{"formula": "NbIr", "sg": "P4/mmm", "case": "-2% strain applied along the [001] axis", "xc": "r2SCAN", "average Poisson strain [%]": 0.696}
{"formula": "Ti2AlC MAX phase", "sg": "P63/mmc", "case": "+2% uniaxial strain along [0001]", "xc": "r2SCAN", "average Poisson strain [%]": -0.293}